DFT results

r²SCAN gives a (110)-oriented surface of tetragonal Ti4CrPd3 (#123) (film thickness 10.3 Å) a computed bandgap of 0.00 eV.
rVV10 gives a neutral Ti-on-Hf antisite in Hf2TiS2Se4 (P-3m1) (36-atom cell) (remark: doubtful: the average over energy may be far from the value at the Fermi level itself, and can even change the other way) a near-Fermi-level density of states (DOS, window half-width ≈ 0.4 eV) of 0.332 states/eV per atom.
SevenNet-0 (machine-learned potential) gives tetragonal CoIn5 (#140) a single-crystal elastic constant C44 of 7.98 GPa, a Poisson's ratio (Hill) of 0.412, a longitudinal sound velocity vl (polycrystalline) of 3.197 km s⁻¹, a shear sound speed (polycrystalline) of 1.235 km s⁻¹ and an elastic Debye temperature θD of 147.8 K.
r²SCAN gives Hg_Zn (site 1 of 3) in tetragonal Sr2PdAg3Zn4 (#115) (doped with 25% mercury) a near-Fermi-level density of states (DOS, window half-width ≈ 0.4 eV) of 0.444 states/eV per atom.
HSE predicts that orthorhombic SrEuMg2Bi4 (#63) has a max. atomic spin moment ms of 7.016 μB and a mixing energy relative to EuMgBi2 and SrMgBi2 in the I4/mmm structure of 0.492 meV per atom.
HSE gives a (100)-oriented surface of monoclinic Au3Ag7 (#12) (film thickness 14.4 Å) an electron work function of 4.34 eV.
r²SCAN gives Ge_Ga in rhombohedral NiGaF6 (#148) (1 of 4 replaced) (remark: doubtful) a substitutional energy of -1.21 eV.
PET-OMat-S+D3(BJ) (machine-learned potential) gives a neutral In-on-Te antisite (next to 2 In, 1 La and 3 Sr) in Sr2LaInTe4 (P2/m) (32-atom cell, from the pure elements) a formation energy of 3.17 eV.
HSE predicts that a (311)-oriented surface of cubic RhCo3 (#221) (film thickness 5.4 Å) (remark: doubtful: it includes the strain energy of another functional's geometry) has an E_surf of 1.96 J/m^2.
r2SCAN-L predicts that a (110)-oriented surface of monoclinic Sc3Se2S2 (#12) (film thickness 7.0 Å) has a computed bandgap of 0.00 eV.
GGA-PBEsol gives a (110)-oriented surface of tetragonal RuRh2Co (#123) (film thickness 7.5 Å) an E_surf of 2.94 J/m^2.
GGA-PBEsol predicts that orthorhombic BaMg6Ag2Au2 (#38) has a mean atomic volume of 21.7 A^3/atom.
LDA (VWN) predicts that neutral H_i in trigonal Zr6AuBi2 (#157) (periodic cell with 27 atoms) has a near-Fermi-level density of states (DOS, window half-width ≈ 0.4 eV) of 0.730 states/eV per atom.
HSE gives neutral V_H (site 4 of 4) in monoclinic ZnN2H4Te (#4) (periodic cell with 32 atoms) an average displacement of first-nearest-neighbor atoms away from the defect site of 0.332 Å and a maximum host-atom displacement of 0.690 Å.
HSE predicts that a (001)-oriented surface of monoclinic BeAs2 (#14) (film thickness 11.0 Å) has a computed direct band gap of 0.807 eV.
PET-OMat-S (machine-learned potential) gives rhombohedral Mg2Au4CuSn (#166) (remark: without LO-TO splitting) a maximum zone-center phonon frequency (no LO-TO splitting) of 229 cm^-1.
r²SCAN predicts that neutral V_Na (site 1 of 2) in monoclinic Na2ScSbTe4 (#10) (periodic cell with 32 atoms) has an average displacement of first-nearest-neighbor atoms away from the defect site of -0.004 Å and a maximum host-atom displacement of 0.111 Å.
r²SCAN predicts that the (100) surface of BaS3 (Aea2) (10.3 Å film) has an E_surf of 0.30 J/m^2.
PBEsol+DMFT predicts that monoclinic InCrGaF6 (#5) has a maximum dynamically screened moment of a d shell in the paramagnetic state of 3.941 μB and a maximum equal-time d-shell moment of 3.965 μB.
rVV10 gives a sheet of MgBrAt (C2/m) (2 layers) (remark: doubtful) a hole effective mass (harmonic mean over directions) of 0.435 m₀.
r²SCAN gives tetragonal Lu2SeS (#123) a near-Fermi-level density of states (DOS, window half-width ≈ 0.4 eV) of 0.403 states/eV per atom, a modulus of rigidity (Hill average) of 40.36 GPa, a Hill-averaged Young's modulus of 106.8 GPa, a mixing energy relative to LuS and LuSe in the Fm-3m structure of 28.25 meV per atom and a Poisson's ratio (Hill) of 0.324.
HSE predicts that a (010)-oriented surface of monoclinic bismuth tantalate (#8) (film thickness 7.9 Å) has an ionisation energy of 7.29 eV.
r²SCAN gives neutral As_Ga (site 1 of 3) in rhombohedral Ga3Al4P4As3 (#160) (supercell size: 42 atoms, reference: pure elements) a formation energy of 2.65 eV.
PBEsol+DMFT gives Na_Li in monoclinic K2Li2RhO4 (#12) (doped with 25% sodium) a maximum dynamically screened moment of a d shell in the paramagnetic state of 0.767 μB and a maximum equal-time d-shell moment of 1.412 μB.
GGA-PBEsol gives Si_Ga (site 1 of 3) in orthorhombic Sc4Ga3Ge (#25) (1 of 12 replaced) a near-Fermi-level density of states (DOS, window half-width ≈ 0.4 eV) of 0.714 states/eV per atom.
r2SCAN+D4 predicts that neutral V_Al (site 2 of 2) in trigonal GaAl2N3 (#157) (periodic cell with 36 atoms) has a total magnetization of the cell of 3 μB and a max. atomic spin moment ms of 0.488 μB.
r²SCAN gives a (100)-oriented surface of orthorhombic HfWTi2O8 (#65) (film thickness 9.9 Å) an E_surf of 1.15 J/m^2.
r2SCAN+rVV10 predicts that Se_Br (next to 1 Mn) in tetragonal Rb2MnBr4 (#139) (1 of 16 replaced) has a total magnetization of the cell of 1 μB and a max. atomic spin moment ms of 4.522 μB.
GGA-PBEsol gives monoclinic Ca3MgTi4O12 (#6) a hole effective mass (harmonic mean over directions) of 1.607 m₀.
rev-vdW-DF2 gives W_Ta in D022 tantalum trialuminide (1 of 9 replaced) a near-Fermi-level density of states (DOS, window half-width ≈ 0.4 eV) of 0.211 states/eV per atom.
r²SCAN gives monoclinic BaSrGeS4 (#11) a formation energy from the elements of -1.70 eV per atom.
rev-vdW-DF2 gives triclinic ZrS2Br2 (#2) (remark: doubtful: it includes the strain energy of another functional's geometry) a formation energy from the elements of -1.46 eV per atom.